Calculated properties

Crystal  Space group  Case  Functional  Result
ZnAl2SnO6  P-3m1  +2.4% biaxial strain in the (0001) plane  vdW-DF2  strain energy per atom 12.18 meV/atom; mean in-plane stress (negative in compression) 6.354 GPa
Al<sub>2</sub>CO (aluminum monoxycarbide)  P-4m2  -2% biaxial strain in the (001) plane  GGA-PBEsol  strain energy per atom 6.301 meV/atom; mean in-plane stress (negative in compression) -4.549 GPa
MgHg<sub>4</sub>S<sub>4</sub>Se  R3m  +1.6% biaxial strain in the (0001) plane  GGA-PBEsol  strain energy per atom 3.815 meV/atom; mean in-plane stress (negative in compression) 1.495 GPa
LaAlSeS  Pm  +1.6% biaxial strain in the (001) plane  LDA  strain energy per atom 4.256 meV/atom; mean in-plane stress (negative in compression) 2.063 GPa
SiC  C2/m  -3.6% uniaxial strain along [100]  TPSS  strain energy per atom 18.30 meV/atom; uniaxial stress σ (positive in tension) -14.89 GPa
CsPb<sub>2</sub>F<sub>5</sub>  I4/mmm  +0.8% uniaxial strain along [100]  r²SCAN  strain energy per atom 0.285 meV/atom; uniaxial stress σ (positive in tension) 0.595 GPa
GaAl<sub>2</sub>P<sub>3</sub>  P3m1  +3% uniaxial strain along [0001], other dimensions held  rSCAN  strain energy per atom 9.915 meV/atom; uniaxial stress σ (positive in tension) 5.180 GPa
MnNi<sub>5</sub>  Cmmm  +1.12% shear strain between [100] and [010]  MACE-MPA-0 (machine-learned potential)  strain energy per atom 0.536 meV/atom; stress in shear 1.362 GPa
zinc-blende Si<sub>0.5</sub>Ge<sub>0.5</sub>  F-43m  +0.5% biaxial strain in the (111) plane  GGA-PBEsol  strain energy per atom 0.635 meV/atom; mean in-plane stress (negative in compression) 0.957 GPa
KAgSe  P4/nmm  +1.8% shear strain between [001] and [110]  GGA-PBEsol  strain energy per atom 0.322 meV/atom; stress in shear 0.229 GPa
AlPS<sub>3</sub>Se  P1  -0.8% biaxial strain in the (001) plane  MS-PBEl  strain energy per atom 0.296 meV/atom; mean in-plane stress (negative in compression) -0.183 GPa
Ba<sub>4</sub>PbO<sub>5</sub>  I4  +1% biaxial strain in the (001) plane  r²SCAN  strain energy per atom 1.687 meV/atom; mean in-plane stress (negative in compression) 1.287 GPa